Calculated properties

PBEsol on rescaled r2SCAN geometries gives S trapped at a vacancy of Si in IrSi (Pnma) (S next to 6 Ir and 2 Si) (remark: not checked against measurements) a binding energy of interstitial S to the vacancy (positive if they attract, without zero-point energy) of 4.60 eV and a binding energy of interstitial S to the vacancy (positive if they attract, with zero-point energy from r2SCAN) of 4.63 eV.